First-principles data

compound; space group; case; method; result; experimental value
NaCa5Nb6O19; C2; -; r2SCAN; "volumetric mass density 4.45 g/cc; energy above the lowest-energy combination of other phases 34 meV per atom; E_coh 6.42 eV/atom; D(E_F) 0.15 per eV per atom"; -
barium antimonide Ba5Sb3; P63/mcm; -; r2SCAN+rVV10; "volumetric mass density 5.15 g/cc; energy above the lowest-energy combination of other phases -38 meV per atom; E_coh 3.70 eV/atom"; density = 5.25 g/cm³ (Mn5Si3 type, X-ray diffraction)
zinc beryllium telluride Zn3BeTe4; R3m; -; r2SCAN+rVV10; "volumetric mass density 5.56 g/cc; energy above the lowest-energy combination of other phases 20 meV per atom; E_coh 2.86 eV/atom"; -
potassium zinc selenide K2Zn3Se4; P-4m2; -; r2SCAN+rVV10; "volumetric mass density 4.44 g/cc; energy above the lowest-energy combination of other phases 100 meV per atom; E_coh 2.92 eV/atom"; -
Hf2ReRh; Fm-3m; -; r2SCAN; "volumetric mass density 15.57 g/cc; energy above the lowest-energy combination of other phases 25 meV per atom; E_coh 7.15 eV/atom; D(E_F) 0.20 per eV per atom"; -
barium lanthanum selenide BaLaSe2; R-3m; -; r2SCAN; "volumetric mass density 5.65 g/cc; energy above the lowest-energy combination of other phases 31 meV per atom; E_coh 5.05 eV/atom; D(E_F) 0.45 per eV per atom"; -
intermetallic Mn3FeNiBi2; Ima2; -; r2SCAN; "volumetric mass density 8.85 g/cc; energy above the lowest-energy combination of other phases 113 meV per atom; E_coh 3.36 eV/atom; D(E_F) 0.26 per eV per atom"; -
scandium indium oxide ScIn2O2; P-3m1; -; r2SCAN; "volumetric mass density 5.85 g/cc; energy above the lowest-energy combination of other phases 61 meV per atom; E_coh 5.08 eV/atom; D(E_F) 0.13 per eV per atom"; -
Co2FeSi; Cmcm; no spin; r2SCAN; "volumetric mass density 8.24 g/cc; E_coh 4.64 eV/atom; D(E_F) 0.955 per eV per atom"; -
Al2FrSbTe2; P-4m2; -; r2SCAN+D4; "volumetric mass density 5.21 g/cc; energy above the lowest-energy combination of other phases 53 meV per atom"; -
RuZn3; Pm-3m; -; r2SCAN; "volumetric mass density 9.24 g/cc; energy above the lowest-energy combination of other phases -28 meV per atom; E_coh 2.85 eV/atom; D(E_F) 0.33 per eV per atom"; -
rubidium silver chloride RbAg6Cl12; R-3; -; r2SCAN+rVV10; "volumetric mass density 4.19 g/cc; energy above the lowest-energy combination of other phases 19 meV per atom; E_coh 2.66 eV/atom; D(E_F) 0.53 per eV per atom"; -
titanium tungsten boride Ti2WB6; P6/mmm; -; r2SCAN; "volumetric mass density 7.46 g/cc; energy above the lowest-energy combination of other phases 49 meV per atom; E_coh 6.85 eV/atom; D(E_F) 0.27 per eV per atom"; -
CuAlSiTe4; I-4; -; r2SCAN+rVV10; "volumetric mass density 5.13 g/cc; E_coh 3.50 eV/atom"; CuAlSiTe4 (tetragonal): density = 4.86 g/cm³ (calculated from X-ray cell)
B2Ga2O7Rb2; P21/c; -; r2SCAN; "volumetric mass density 3.73 g/cc; energy above the lowest-energy combination of other phases -19 meV per atom; E_coh 5.36 eV/atom"; -
Bi2O3; Pnma; -; r2SCAN+rVV10; "volumetric mass density 8.89 g/cc; energy above the lowest-energy combination of other phases 46 meV per atom; E_coh 3.99 eV/atom"; "Bi2O3 (P21/c): cohesive energy = 3.61 eV per atom (heats of formation); Bi2O3 (monoclinic, P21/c): density = 9200 kg/m³"